First-principles data

Task: estimate the transition-state theory on HSE06-D3(BJ)//r²SCAN+rVV10 result for the etch step (*O)2SiF(OH) + HF(g) + H2O(g) → (*O)2SiF2 + H2O(g) + H2O(g) (HF replacing OH, with H2O as the proton's relay) on α-quartz SiO2(0001) with a silanol number of 9.7 OH/nm² (all geminal) (1.44 nm² surface cell) (remark: r2SCAN+rVV10 missed its lab check on barriers; the products lie above the transition state).
Answer: log base 10 of the per-second reaction rate constant of the adsorbed species at 25 °C -4.3, log base 10 of the per-second reaction rate constant of the adsorbed species at 250 °C 2.9 and log base 10 of the per-second reaction rate constant of the adsorbed species at 600 °C 6.7